At the RPBE//rev-vdW-DF2 level, the reaction AlH2(hfac)* → AlH(hfac)* + H* on Cu(111) (hfac: hexafluoroacetylacetonate) (remark: this method puts whole depositions too far uphill; a bond is so stretched that an adsorbate may be little more than its pieces) shows a reaction energy with each species adsorbed separately of -0.31 eV.

According to RPBE//rev-vdW-DF2, the reaction Al(CH3CH(CH2)CH3)Cl* → Al(CH3CH(CH2)CH3)* + Cl* on Al/Cu-terminated η2-CuAl(001) (axes b < c < a) (remark: this method puts whole depositions too far uphill) has a reaction energy with each species adsorbed separately of -0.02 eV.

At the optB88-vdW//rev-vdW-DF2 level, the reaction N2H4* → 2 NH2* on Rh(111) precovered with 1.9 (EtCp) per nm² (1.57 nm² cell) (remark: not checked against measurements) shows a reaction energy with each species adsorbed separately of -1.24 eV.

At the optB88-vdW//rev-vdW-DF2 level, the reaction H2* → 2 H* on Ru(10-15) precovered with 3.0 tmm per nm² (1.35 nm² cell, tmm: trimethylenemethane) (remark: not checked against measurements; the search may have missed a lower arrangement of the layer) shows a reaction energy with each species adsorbed separately of -0.64 eV.

According to optB88-vdW//rev-vdW-DF2, the reaction MoF6* + H* → MoF5* + HF* on Mo/Si-terminated tetragonal MoSi2(110) (remark: this method puts whole depositions too far uphill) has a reaction energy with each species adsorbed separately of -0.67 eV.

At the r2SCAN+rVV10//rev-vdW-DF2 level, the reaction RuH2(PF3)2* → RuH(PF3)2* + H* on Al/Ru-terminated RuAl(110) (remark: this method puts whole depositions too far uphill; a bond is so stretched that an adsorbate may be little more than its pieces; a ligand is bound by another atom than usual; the slab's lower magnetic state isn't used) shows a reaction energy with each species adsorbed separately of -0.20 eV.

According to rev-vdW-DF2, the surface reaction cyclo[C(CH3)CH2CH2CHCH]* → MeCpH* + H* over the (100) facet of Ir (MeCpH: 1-methylcyclopentadiene) (remark: not checked against measurements) has a reaction energy with each species adsorbed separately of -0.87 eV.

According to r2SCAN+rVV10, the etch step (*NH)(*O)Si(OH)2 + H2O(g) → (*NH)Si(OH)3 + *OH (H2O breaking the Si-O back bond, with a neighbouring group of the surface as the proton's relay; once the site has reacted with 1 H2O) on amorphous Si2N2O with NH2, OH and NH surface densities of 1.7, 3.4 and 3.4 nm⁻², respectively (reacting Si initially has nearest neighbors O at 1.62, 1.63 and 1.66 Å and N at 1.71 Å and loses its bond to the one at 1.66 Å, 1.18 nm² cell) (remark: not checked against measurements; its edge-sharing tetrahedra may be unusually reactive; one patch of a glass that a learned potential made; one site of one small amorphous model; the surface is metastable, as it has a lower form) has an E_rxn (product minus isolated reactants) of 0.31 eV.

At the r2SCAN+rVV10 level, the reaction Se-Se + H2 → Se-H + H-Se of one molecule with one Se-Se bond in amorphous As2Se3 (at one 2.36 Å bond picked as typical, with the attacked Se bonded to 1 Se and 1 As, and the leaving Se to 1 Se and 1 As at an angle of 97° to the bond) (remark: this method missed its lab check on reaction energies; a learned potential made the glass) shows a reaction energy ΔE referenced to the isolated molecule and the bare glass, negative if favorable of 0.13 eV.

According to r2SCAN+rVV10//rev-vdW-DF2, the reaction CH3C(C)O* → CH3CO* + C* on Pt(111) (remark: not checked against measurements) has a reaction energy with each species adsorbed separately of -0.24 eV.

At the RPBE//rev-vdW-DF2 level, the bond-breaking step N2H4* → NH2NH* + hydrogen adatom on molybdenum (110) with a preadsorbed CH2CHCHCH2 density of 1.8 nm⁻² (cell cross-section 1.12 nm^2) (remark: not checked against measurements; the layer has a lower arrangement that the search missed) shows a reaction energy with each species adsorbed separately of -1.18 eV.

At the RPBE//r2SCAN+rVV10 level, the etch step (*O)3SiF + HF(g) + H2O(g) → (*O)2SiF2 + *OH + H2O(g) (HF breaking the Si-O back bond, with H2O as the proton's relay) on α-cristobalite SiO2(101) with 4.9 NH2 per nm² (supercell cross-section 1.63 nm²) (remark: not checked against measurements; the surface is metastable, as it has a lower form) shows a reaction energy from separated reactants to separated products of 0.42 eV, a ΔE_r for the most favorable site identified (isolated reactants → isolated products) of -0.11 eV and an energy change on forming the adsorbed products from the separated reactants of 0.24 eV.

According to RPBE//rev-vdW-DF2, the reaction HfI4* → HfI3* + I* on Hf/N-terminated HfN(100) (remark: this method puts whole depositions too far uphill) has a reaction energy with each species adsorbed separately of 0.16 eV.

At the r2SCAN+rVV10//rev-vdW-DF2 level, Al(CH3CH(CH2)CH3)2(Cp)(a) → Al(CH3CH(CH2)CH3)2(a) + Cp(a) on aluminum-terminated Ni2Al3(10-11) (remark: this method puts whole depositions too far uphill; an adsorbate's ring lies on the surface, and has nearly left its metal) shows a reaction energy with each species adsorbed separately of -0.63 eV.

According to r2SCAN+rVV10//rev-vdW-DF2, the reaction Cu(cyclo[CCH2CH2CHCHCH2CH2CH])(hfac)* → Cu(hfac)* + cyclo[CCH2CH2CHCHCH2CH2CH]* on Al/Cu-terminated θ-CuAl2(101) (hfac: hexafluoroacetylacetonate) (remark: this method puts whole depositions too far uphill) has a reaction energy with each species adsorbed separately of -0.73 eV.

According to rev-vdW-DF2//r2SCAN+rVV10, the etch step (*GeH)(*Si)2SiH + F2(g) → (*GeH)(*Si)SiHF + *SiF (F2 breaking the Si-Si back bond) on dimerized Si0.5Ge0.5(100)-(2×1) with all dimer atoms singly capped by hydrogen (attack on the 2.36 Å bond of Si, initial distances to H, Si, Si and Ge of 1.49, 2.35, 2.36 and 2.46 Å respectively, 1.22 nm² slab cell) (remark: not checked against measurements; one random arrangement of the alloy) has an E_rxn (product minus isolated reactants) of -6.70 eV.